DFT results

formula	system	functional	kinetic energy of the fragment of 1 Al and 1 Cl along the normal (at 192.46 fs) [eV]	kinetic energy of the fragment of 1 Al and 1 Cl along the normal (at 254.79 fs) [eV]	kinetic energy of the fragment of 1 Al and 1 Cl along the normal (at 317.13 fs) [eV]	kinetic energy of the fragment of 1 Al and 1 Cl along the normal (at 367.77 fs) [eV]	kinetic energy of the fragment of 1 Al and 1 Cl along the normal (at 418.42 fs) [eV]	kinetic energy of the fragment of 1 Al and 1 Cl along the normal (at 472.96 fs) [eV]
Cl-modified Al(111) (10.9 Cl nm⁻² added to the bare surface)	recoil ejection of AlCl from the surface, kick along the outward normal to the group fragment of 1 Al and 1 Cl as a whole with ligands that it shared with its neighbours, which has 7 Al-Al and 1 Cl-Al bonds to the surface and whose Al lies 5.66 Å below the highest atom, 0.83 nm² cell at 0 K, one trajectory after a recoil of 3.125 eV	r2SCAN molecular dynamics	0.28	0.19	0.27	0.31	0.30	0.29